Compound; Symmetry; Case; Theory; Result; experiment
Lu2SnC MAX phase; -; -; PBEsol, at 300 K with vibrations; atomic volume at room temperature with phonon contributions (PBEsol) 20.17 Å^3/atom; -
hexagonal Mg5HfAl2B4; P-6m2; -; GGA-PBEsol; magnetic moment per atom 0.00 μ_B/atom; -
rhombohedral Sc2Se3 (scandium sesquiselenide); R-3; -; GGA-PBEsol; density ρ 4.57 g/cm3; Sc2Se3 (Sc2S3 type, orthorhombic, Fddd): density 4.55 g/cm³ (298 K)
SrCu2As2; P4/nmm; -; r²SCAN; formation enthalpy -0.61 eV/atom; -
K3MoH9; P63/mmc; -; r2SCAN+rVV10; magnetic moment per atom 0.00 μ_B/atom; -
tetragonal ThPSe; P4/nmm; -; r2SCAN+rVV10; calculated bandgap energy 0.00 eV; -
orthorhombic HfGe; Cmcm; -; r²SCAN; average volume per atom 18.1 Å^3/atom; -
hexagonal SrPd3Ga2; P6/mmm; at: L; r2SCAN, harmonic; "min. optical phonon freq. at Γ (DFT-r2SCAN, neg. if imag.) 45 1/cm; r2SCAN frequency of the highest-lying Γ phonon before the LO-TO correction 233 1/cm; lowest wavenumber of the cell-doubling phonons calculated with r2SCAN (negative if imaginary) -30 1/cm; frequency of the most unstable phonon mode from r2SCAN (negative, or 0 if all modes are stable) -30 1/cm; maximum phonon energy ħω_max (r²SCAN) 260 1/cm; lowest phonon wavenumber at q = L (r2SCAN meta-GGA, < 0 if imaginary) -30 1/cm"; -
cubic RhIrP; F-43m; -; r²SCAN; "spectral width of the hyperbolic region 0.00 eV; C* 5; lightness L* 74; red–green coordinate a* 1; b* component in CIE L*a*b* color space -5; minimum plasma energy over polarizations 7.40 eV"; -
monoclinic Sr2GeO4 (strontium orthogermanate); P2_1/c; temperature: 300; Boltzmann equation in PET-MAD, on a structure that the potential relaxed and DFT didn't; "coherence fraction κC/κL at room temperature (MLIP, BTE) 23 %; fraction of the scattering of heat-carrying phonons arising from four-phonon (4ph) processes at room temperature in a Boltzmann transport calculation with a machine learning interatomic potential (MLIP) 10 %; MFP below which phonons contribute 50% of κ_lat at room temperature (ML potential, BTE) 12.0 nm; MLIP lattice thermal conductivity in the a direction at room temperature from the phonon BTE 1.94 W/(m K); κL along b at room temperature (BTE, MLIP) 2.40 W/(m K); lattice thermal conductivity κL in the c direction at room temperature from the phonon BTE with a machine learning interatomic potential 1.58 W/(m K)"; -
monoclinic Hg2As3Br; C2/c; -; r2SCAN+rVV10; "electron DOS mass 0.74 mₑ; electron effective mass in the lightest direction 0.27 mₑ; heaviest principal electron mass 0.58 mₑ; splitting between the lowest and next conduction bands at the conduction band minimum 1.11 eV; density of states effective mass of holes mdh 1.71 mₑ; hole effective mass in the lightest direction 0.47 mₑ"; -
orthorhombic BaSr2PbSe4; Pmmm; -; at 0 K, the Pockels tensor; "largest component of the clamped Pockels tensor 0.00 pm/V; maximum clamped n³r/ε (ε along the applied field) 0.00 pm/V; n³r^S in the optimum orientation 0.0 pm/V"; -
orthorhombic YAlC; Cmcm; -; phonons alone in r2SCAN, at 300 K; electron MFP at room temperature from r²SCAN 20.1 nm; -
triclinic Se2Br3Cl3; P-1; element: Se; r2SCAN, with a core hole; "mean EB(Se 3d5/2) with the core hole included 56.00 eV; ΔEB of Se 3d5/2 (max − min over sites) 0.93 eV"; -
CaBeF4; I41/a; -; r²SCAN; "density ρ 3.20 g/cm3; E_coh 5.46 eV/atom"; -
monoclinic Si2SBr2; C2/m; -; r2SCAN+rVV10; "density ρ 2.90 g/cm3; E_compound − E_competing phases 75 meV/atom; E_coh 3.73 eV/atom"; -
YMgGa; P-62m; -; r²SCAN; magnetic moment per atom 0.00 μ_B/atom; -
ScMgRh4Pb2; R-3m; -; r²SCAN; magnetic moment per atom 0.11 μ_B/atom; -
tetragonal LiMgSBr; P4/nmm; -; r²SCAN; magnetic moment per atom 0.00 μ_B/atom; -
rhombohedral Sr2CuSbI2; R3m; -; r2SCAN+rVV10; magnetic moment per atom 0.00 μ_B/atom; -
orthorhombic NaCaVO4; Cmcm; -; r²SCAN; "density ρ 3.05 g/cm3; E_compound − E_competing phases 13 meV/atom; E_coh 5.59 eV/atom"; -
Pr4Sc5Rh7O24; P21; -; r²SCAN; formation enthalpy -2.49 eV/atom; -
NH5GaBr3; P213; -; a learned potential, on a structure that the potential relaxed and DFT didn't; "equilibrium volume V0 from ML force field relaxation only (no DFT relaxation) 20.46 Å^3/atom; MLIP formation energy (MLIP-relaxed structure, no DFT relaxation) -0.603 eV/atom; MLIP energy above competing phases (MLIP-relaxed structure, no DFT relaxation) 8 meV/atom"; -
β-NaFeO2-type lithium indium disulfide; -; -; r2SCAN, for one domain at 0 K; abs(d33) 7.8 pC/N; -
orthorhombic SrInPO4; Pnma; -; r2SCAN+rVV10; "density ρ 4.86 g/cm3; E_compound − E_competing phases 85 meV/atom; E_coh 5.37 eV/atom"; -
hexagonal ZrCu2Be3; P6/mmm; -; r²SCAN; average volume per atom 11.7 Å^3/atom; -
hexagonal Pt2HfAl; P6_3/mmc; -; GGA-PBEsol; ρ(300 K) for 8 nm × 8 nm wire 30.9 μΩ·cm; -
trigonal NaSrLaBr6; P-31c; -; r²SCAN; average volume per atom 35.9 Å^3/atom; -
hexagonal SrRh6SiSb3; P-6m2; -; isotropic Eliashberg theory in r2SCAN; isotropic Eliashberg Tc (r2SCAN) 0.0 K; -
monoclinic TlSbS2 (thallium antimony disulfide); C2/c; -; r2SCAN+rVV10; "minimum optical phonon frequency at q = 0 21 1/cm; top of the phonon spectrum at Γ with the LO–TO correction applied 339 1/cm"; -
tetragonal SrPd2Bi2; P4/nmm; wavelength: 633, thickness: 10; PBE, from the optical spectrum; intraband plasma energy ħω_p 3.78 eV; -
cubic Y2PtZn; Fm-3m; wavelength: 633, thickness: 10; PBEsol, from the optical spectrum; intraband plasma energy ħω_p 3.85 eV; -